Crystal; Space group; System; Theory; Result
YScN₂; P3m1; -; GGA-PBEsol; theoretical electronic gap between occupied and empty levels 0.000 eV
Sb₄Se₃Te₃; P-1; Sb_Te[0] defect (3-fold site), 30-atom cell; PBE+D3(BJ); theoretical electronic gap between occupied and empty levels 0.000 eV
lithium hexafluoroniobate; R-3; Ru_Nb defect, 1 in 4; HSE06@PBE; "theoretical electronic gap between occupied and empty levels 3.809 eV; total magnetic moment per cell 3 μ_B; largest local magnetic moment (spin contribution) 2.106 μ_B"
SiGe; I-4m2; Vac_Ge[0] defect (next to 2 Ge and 2 Si), under -0.8% of biaxial strain in the (001) plane, 30-atom cell; GGA-PBEsol; theoretical electronic gap between occupied and empty levels 0.000 eV
t-tellurium; -; Teᵢ[0] defect, 27-atom cell; r2SCAN+rVV10; theoretical electronic gap between occupied and empty levels 0.000 eV
cubic strontium titanate; Pm-3m; Ti_Sr[0] defect, 40-atom cell; PBE+U; theoretical electronic gap between occupied and empty levels 1.423 eV
calcite-type chromium borate; -; Fe_Cr defect, 1 in 8; r²SCAN; theoretical electronic gap between occupied and empty levels 1.566 eV
cubic gallium antimonide; -; Se_Sb defect, 1 in 16; RPBE; theoretical electronic gap between occupied and empty levels 0.000 eV